Compound & Symmetry & Case & Functional & Result & experiment \\
\hline
W$_{8}$HfRhLu$_{14}$O$_{48}$ & P2 & - & HSE06 & calculated electronic band gap 3.18 eV & - \\
RbScOCN$_{2}$ & P4/nmm & (001) surface & r2SCAN+rVV10 & surface energy per unit area 0.26 J/m2 & - \\
Ba3Sn2As4 & P21/c & - & G0W0@r2SCAN (with r2SCAN's spin-orbit coupling added) & calculated G0W0+SOC direct band gap 1.51 eV; calculated direct QP gap minus fundamental QP gap (G_0W_0, SOC included) 0.10 eV & - \\
Al$_{2}$Ni$_{3}$Si$_{3}$ & R3m & - & r2SCAN & formation energy -0.51 eV/atom & - \\
GeSi4H2Cl & C2/m & - & r2SCAN+rVV10 & bulk modulus B$_{0}$ 28 GPa & - \\
Hf$_{2}$CS$_{2}$ & P$\bar{3}$m1 & - & r2SCAN & calculated electronic band gap 0.00 eV & - \\
CoNi$_{2}$NaO$_{6}$ & P2/m & - & r2SCAN+U+rVV10 & magnetic moment per atom 0.00 μB/atom & - \\
Y3Ir2In3 & P-62m & - & r2SCAN & magnetic moment per atom 0.00 μB/atom & - \\
Heusler MnCo$_{2}$Sb & Fm$\bar{3}$m & (110) surface & r2SCAN & vacuum work function 4.36 eV & - \\
AlHf$_{3}$C$_{2}$ & C2/m & - & r2SCAN & formation energy -0.88 eV/atom & - \\
Na2Th3Ge3 & P63/mcm & (10-12) surface & r2SCAN+rVV10 & surface energy per unit area 1.12 J/m2 & - \\
SiC & Pbca & - & r2SCAN & effective mass of electrons 0.42 mₑ & SiC (alpha, wurtzite, P63mc): electron mass = 0.6 m_e (300 K) \\
Ba3TiCo11As36 & P-3 & - & r2SCAN & shear modulus G 78 GPa; Young's modulus E 188 GPa & - \\
As$_{2}$S$_{9}$ & R32 & - & HSE06 & calculated direct band gap 3.25 eV & - \\
4H-BaGeO$_{3}$ & P6$_{3}$/mmc & ion: Cu, by: interstitial, directions: 1 & r2SCAN (on a learned potential's structures, which DFT didn't relax again where its forces were small, with any size correction from that potential's own relaxations) & migration energy E$_{m}$ of Cu_i along the easiest route 2.70 eV & - \\
YCsTe$_{4}$ & P4/nmm & - & r2SCAN+rVV10 & formation energy -1.06 eV/atom & - \\